First-principles data

[HSE06 on r2SCAN geometries] F-43m phase of GaAs with Sn-for-As substitution at 6.25% of the As positions (doping level 1.4×10²¹ cm⁻³), neutral dopants on a regular lattice, r2SCAN cell of the dopant-free crystal, SOC off (remark: not checked against measurements): Fermi level below the valence band edge (undoped host with as many holes in jellium) = 0.358 eV
[r²SCAN] Ge-substituted AlSb (F-43m, 1.56% Ge occupancy on the Sb site, 2.7×10²⁰ cm⁻³), periodic doping, neutral charge state, lattice vectors held at pristine r2SCAN+rVV10 values, SOC off (remark: not checked against measurements): Fermi level below the valence band edge = 0.109 eV, Fermi level below the conduction band edge = 1.556 eV
[HSE06 on r2SCAN geometries] F-43m phase of AlAs with Be-for-Al substitution at 6.25% of the Al positions (doping level 1.4×10²¹ cm⁻³), neutral dopants on a regular lattice, r2SCAN cell of the dopant-free crystal, SOC off (remark: not checked against measurements): Fermi level below the valence band edge (undoped host with as many holes in jellium) = 0.241 eV
[HSE06 on r2SCAN geometries] Ca-substituted InAs (F-43m, 3.12% Ca occupancy on the In site, 5.6×10²⁰ cm⁻³), periodic doping, neutral charge state, lattice vectors held at pristine r2SCAN+rVV10 values, SOC off (remark: not checked against measurements): Fermi level below the valence band edge = 0.171 eV, Fermi level below the conduction band edge = 0.642 eV
[TASK on r2SCAN geometries] Ge (Fd-3m) doped with 1.56 at.% substitutional V (6.8×10²⁰ cm⁻³), periodic neutral impurities, r2SCAN lattice of the undoped host, spin-orbit coupling neglected, conduction band minimum taken at the L point (remark: not checked against measurements): Fermi level below the valence band edge (undoped host with as many holes in jellium) = 0.360 eV
[HSE06 on r2SCAN geometries] Si-doped GaAlAs2 (P-4m2, 1.4×10²¹ cm⁻³, 6.25% of As sites substituted), ordered alloy supercell, periodic charge-neutral doping, pristine r2SCAN lattice constants, SOC not included (remark: not checked against measurements): Fermi level below the valence band edge (undoped host with as many holes in jellium) = 0.297 eV
[HSE06 on r2SCAN geometries] F-43m phase of BP with Be-for-B substitution at 6.25% of the B positions (doping level 2.7×10²¹ cm⁻³), neutral dopants on a regular lattice, r2SCAN cell of the dopant-free crystal, SOC off (remark: not checked against measurements): Fermi level below the valence band edge (undoped host with as many holes in rigid bands) = 0.554 eV, density of states at the Fermi level (undoped host with as many holes in rigid bands) = 7.7e+21 per eV per cm³
[HSE06 on r2SCAN geometries] P-4m2 phase of Si3Ge with thallium substituted for 2.08% of its silicon atoms (7.5×10²⁰ dopants per cm³), chemically ordered alloy, neutral supercell dopants, site coordinated by 2 Si + 2 Ge, host r2SCAN lattice constants, mm2 site symmetry, SOC neglected (remark: not checked against measurements; another form is close in energy, and other methods may prefer it): Fermi level below the valence band edge (undoped host with as many holes in rigid bands) = 0.277 eV, density of states at the Fermi level (undoped host with as many holes in rigid bands) = 4.4e+21 per eV per cm³
[HSE06 on r2SCAN geometries] F-43m phase of BP with C-for-P substitution at 6.25% of the P positions (doping level 2.7×10²¹ cm⁻³), neutral dopants on a regular lattice, r2SCAN cell of the dopant-free crystal, SOC off (remark: not checked against measurements): Fermi level below the valence band edge (undoped host with as many holes in rigid bands) = 0.554 eV, density of states at the Fermi level (undoped host with as many holes in rigid bands) = 7.7e+21 per eV per cm³
[LAK on r2SCAN+rVV10 geometries] 2H-WS2 (P63/mmc) with Sb on 1% of the S sites (3.7×10²⁰ cm⁻³), bulk layered crystal, periodic array of neutral dopants, at the undoped r2SCAN+rVV10 lattice, no spin-orbit coupling (remark: not checked against measurements): Fermi level below the valence band edge (undoped host with as many holes in jellium) = 0.277 eV
[LAK on r2SCAN geometries] Mg-doped GaAlAs2 (P-4m2, 1.4×10²¹ cm⁻³, 12.5% of Ga sites substituted), ordered alloy supercell, periodic charge-neutral doping, pristine r2SCAN lattice constants, SOC not included (remark: not checked against measurements): Fermi level below the valence band edge (undoped host with as many holes in rigid bands) = 0.285 eV, density of states at the Fermi level (undoped host with as many holes in rigid bands) = 7.7e+21 per eV per cm³
[TASK on r2SCAN geometries] SiGe (F-43m) with Be on 3.12% of the Si sites (7.3×10²⁰ cm⁻³), ordered alloy, periodic array of neutral dopants, at the undoped r2SCAN lattice, no spin-orbit coupling (remark: not checked against measurements): Fermi level below the valence band edge = 0.469 eV, Fermi level below the conduction band edge = 1.480 eV
[TASK on r2SCAN geometries] F-43m phase of BAs with C-for-As substitution at 6.25% of the As positions (doping level 2.3×10²¹ cm⁻³), neutral dopants on a regular lattice, r2SCAN cell of the dopant-free crystal, SOC off (remark: not checked against measurements): Fermi level below the valence band edge (undoped host with as many holes in jellium) = 0.667 eV
[HSE06 on r2SCAN geometries] BP (F-43m) with Si on 3.12% of the P sites (1.3×10²¹ cm⁻³), periodic array of neutral dopants, at the undoped r2SCAN lattice, no spin-orbit coupling (remark: not checked against measurements): Fermi level below the valence band edge = 0.341 eV, Fermi level below the conduction band edge = 2.170 eV
[TASK on r2SCAN geometries] F-43m phase of GaSb with Mg-for-Ga substitution at 6.25% of the Ga positions (doping level 1.1×10²¹ cm⁻³), periodic doping, neutral charge state, lattice vectors held at pristine r2SCAN+rVV10 values, SOC off (remark: not checked against measurements): Fermi level below the valence band edge (undoped host with as many holes in jellium) = 0.413 eV
[TASK on r2SCAN geometries] GaP (F-43m) with Ge on 6.25% of the P sites (1.5×10²¹ cm⁻³), periodic array of neutral dopants, at the undoped r2SCAN lattice, no spin-orbit coupling (remark: not checked against measurements): Fermi level below the valence band edge (undoped host with as many holes in rigid bands) = 0.356 eV, density of states at the Fermi level (undoped host with as many holes in rigid bands) = 6.9e+21 per eV per cm³
[r²SCAN] As-substituted ZnSe (F-43m, 3.12% As occupancy on the Se site, 6.9×10²⁰ cm⁻³), neutral dopants on a regular lattice, r2SCAN cell of the dopant-free crystal, SOC off (remark: not checked against measurements): Fermi level below the valence band edge (undoped host with as many holes in rigid bands) = 0.143 eV, density of states at the Fermi level (undoped host with as many holes in rigid bands) = 7.3e+21 per eV per cm³
[LAK on r2SCAN geometries] GaP (F-43m) with Cd on 6.25% of the Ga sites (1.5×10²¹ cm⁻³), periodic array of neutral dopants, at the undoped r2SCAN lattice, no spin-orbit coupling (remark: not checked against measurements): Fermi level below the valence band edge (undoped host with as many holes in jellium) = 0.321 eV
[LAK on r2SCAN geometries] F-43m phase of AlAs with Mg-for-Al substitution at 6.25% of the Al positions (doping level 1.4×10²¹ cm⁻³), neutral dopants on a regular lattice, r2SCAN cell of the dopant-free crystal, SOC off (remark: not checked against measurements): Fermi level below the valence band edge = 0.190 eV, Fermi level below the conduction band edge = 2.329 eV
[TASK on r2SCAN geometries] P-4m2 phase of InAlP2 with beryllium substituted for 6.25% of its aluminum atoms (6.8×10²⁰ dopants per cm³), ordered alloy supercell, periodic charge-neutral doping, pristine r2SCAN lattice constants, SOC not included (remark: not checked against measurements): Fermi level below the valence band edge (undoped host with as many holes in jellium) = 0.218 eV
[LAK on r2SCAN geometries] Mg-doped InAlP2 (P-4m2, 1.4×10²¹ cm⁻³, 12.5% of In sites substituted), ordered alloy supercell, periodic charge-neutral doping, pristine r2SCAN lattice constants, SOC not included (remark: not checked against measurements): Fermi level below the valence band edge (undoped host with as many holes in rigid bands) = 0.282 eV, density of states at the Fermi level (undoped host with as many holes in rigid bands) = 9.7e+21 per eV per cm³
[r²SCAN] SiGe (F-43m) with Be on 3.12% of the Ge sites (7.3×10²⁰ cm⁻³), ordered alloy, periodic array of neutral dopants, at the undoped r2SCAN lattice, no spin-orbit coupling (remark: not checked against measurements): Fermi level below the valence band edge = 0.428 eV, Fermi level below the conduction band edge = 1.119 eV
[r²SCAN] P-4m2 phase of GaAlAs2 with magnesium substituted for 6.25% of its gallium atoms (6.8×10²⁰ dopants per cm³), ordered alloy supercell, periodic charge-neutral doping, pristine r2SCAN lattice constants, SOC not included (remark: not checked against measurements): Fermi level below the valence band edge (undoped host with as many holes in jellium) = 0.185 eV
[TASK on r2SCAN geometries] As-substituted CdTe (F-43m, 3.12% As occupancy on the Te site, 4.5×10²⁰ cm⁻³), periodic doping, neutral charge state, lattice vectors held at pristine r2SCAN+rVV10 values, SOC off (remark: not checked against measurements): Fermi level below the valence band edge = 0.113 eV, Fermi level below the conduction band edge = 2.028 eV